First-principles data

crystal, symmetry, case, functional, remark, result
Ge diffusion along the Σ7 (21-30)[0001] symmetric tilt grain boundary in hcp Ru, -, -, DFT (r2SCAN), this method missed its lab check, energy of substitutional Ge relative to the lowest-energy Ge configuration there 0.00 eV; ΔE(Ge_Ru–V_Ru) vs. the lowest-energy Ge configuration there 0.80 eV; ΔE of the Ge interstitial or interstitialcy vs. the most stable Ge configuration there 1.29 eV
gaseous HfFCl, -, name: chlorofluorohafnium, G0W0@ωB97X-D3(BJ)//ωB97X-D3(BJ), not checked against measurements, "binding energy of the occupied level numbered 7 from the HOMO, degenerate sets counted once 35.5 eV"
a bilayer of SnSSe (S-Sn-Se from the bottom) on ZrSe2 sliding from AbC AcB to AbC BaC stacking, -, "sites lettered from the bottom, anions in capitals, strained to a common lattice", DFT (LDA), not checked against measurements, lattice const. 3.702 angstrom
amorphous SiO2 with 4.1 OH per nm², -, "intact adsorbed MeNH2, coverage 0.69 per nm²", r²SCAN on r²SCAN+rVV10 geometries, "one small patch, and a learned potential made the glass; the surface is metastable, as it has a lower form", ΔE_vac relative to the adsorbate-free surface -0.05 eV
monoclinic hafnium oxide, -, "Sr on the Hf site complexed with an interstitial Cu atom, charge -1, atom: O with 2 Hf at 2.00 to 2.11 Å, 1 Cu at 2.05 Å and 1 Sr at 2.35 Å, 2.1 Å from the defect", PBEsol ΔSCF on r²SCAN geometries, such values missed their lab check, O 1s BE shift referenced to the same crystallographic site in the pristine host -0.40 eV; O 1s core-level shift with respect to the site-averaged pristine bulk value -0.64 eV
a-InGaZnO₄ obtained at a quenching rate of 3 K ps⁻¹, -, "Zn atom (bonded to 3 O; to 4 O without the defect; 1.64 Å from the defect) at an O vacancy (charge 0; the missing O was bonded to 1 In, 1 Ga and 1 Zn; nearest metals Ga at 1.6 Å, Zn at 1.6 Å, In at 1.9 Å, Ga at 3.5 Å and Ga at 3.6 Å)", HSE06 on r²SCAN geometries, such values missed their lab check; a learned potential made the glass, ⁶⁷Zn quadrupolar coupling constant C_Q -11.1 MHz
molybdenum phosphide (MoP), P-6m2, "self-supporting film (orientation (0001), thickness 1.11 nm), 7 atomic layers, Mo-terminated on both sides, ordered Cl adlayer of 5.5 atoms/nm² on the top surface, T = 300 K, transport along [11-20]", DFT (r2SCAN), not checked against measurements; the adsorbed atoms are so close that they probably repel and overlap, ballistic conductance per unit width for a Fermi level shift of -0.2 eV 8.67 G₀/nm; ballistic conductance per unit width for a Fermi level shift of -0.1 eV 8.34 G₀/nm; ballistic conductance per unit width for a Fermi level shift of +0.1 eV 6.08 G₀/nm; ballistic conductance per unit width for a Fermi level shift of +0.2 eV 6.38 G₀/nm
"GaP(001)-2×4 mixed-dimer surface, clean", -, "reaction H2S(g) → SH* + H* (dissociative adsorption; SH goes to the Ga atom and H to the P atom) at the two atoms of one dimer (bare Ga and bare P), simulation box cross-sectional area: 2.36 nm2", r²SCAN+rVV10, -, TS bond length of the new S-Ga bond 2.46 angstrom; TS bond length of the new H-P bond 1.76 angstrom; saddle-point distance R(S···H) of the bond broken in the reaction 1.64 angstrom; lower bound on the magnitude of the TS imaginary frequency 753 cm⁻¹
diamond-cubic germanium, Fd-3m, "Al at a substitutional site complexed with an interstitial F atom, at the experimental lattice parameters, q = 0, point group C1, nearly Cs", DFT-PBEsol, the cell may be too small, "d(Al–F) at the defect (64-atom host supercell, 1 k-point) 1.768 angstrom"
Pb2ZrTiO6, R3m, Ru on Zr's site, DD-RSH-CAM, -, "nearest-neighbour Ru–O distance, charge state -4 2.12 angstrom; off-center displacement of Ru (charge state -4) 0.78 angstrom"
single C atom inserted into amorphous W₆₄B₂₀N₁₆, -, "in one cell, at the most stable site, with nearby atoms B 1.63, W 2.22, W 2.23, W 2.28, W 2.32, W 2.33, W 2.33 Å away, without zero-point energy", PBEsol on rescaled r²SCAN geometries, "not checked against measurements; a site's energy may be too low, if the glass itself settled; a most stable site has a host atom moved to another place, and a lower one may have been missed; a learned potential made the glass", "per-atom solution energy at the ground-state site, relative to diamond -0.47 eV"
4H-silicon carbide, P6₃mc, "B on the C site complexed with Ge on the Si site, ground-state structure at each charge state q", DFT (r2SCAN), the spin is unsure; not checked against measurements, (+/0) charge transition level above the VBM 0.04 eV; pressure derivative of the (+1/0) level position above the valence-band maximum 1 meV/GPa; pressure derivative of the (+1/0) level depth below the conduction-band minimum 1 meV/GPa